Computed values

Cs2Ni2Cl3I3 (space group Cm) (+0.5% uniaxial strain along [001]) was studied in PBE, where its volume equals 35.1 Å³ per atom.
Within GFN1-xTB (tight binding), Zr2WMoS8 (space group Pm) (biaxial ε∥ = +1%, (001) plane) (remark: doubtful: it relaxed to a cell whose proportions differ from the given one's by over 8%) is found to have a volume of 19.4 Å³ per atom.